Within r2SCAN meta-GGA, the MoNi4/AlSb(001) contact is found to have an interface energy of 0.38 J/m².
Within r²SCAN+rVV10, Ir(001) bonded to ZnO(11−20) is found to have a spacing of 1.97 Å.
Within r²SCAN with HSE06 band edges, NiSi2 on GaAs(001) (remark: this method failed a lab check: a barrier's change between two contacts on one III–V crystal; this method failed a lab check: a barrier's change between two nitrides or other such compounds on Si or Ge) is found to have an electron barrier of 0.90 eV and a hole barrier of 0.32 eV.
Within r²SCAN with HSE06 band edges, the Ti/AlSb(001) contact (remark: this method failed a lab check: a barrier's change between two contacts on one III–V crystal; this method failed a lab check: a barrier's change between two nitrides or other such compounds on Si or Ge) is found to have an electron barrier of 0.88 eV and a hole barrier of 0.69 eV. When Ti on AlSb is measured, the Schottky barrier for holes is 0.53 eV (p-type).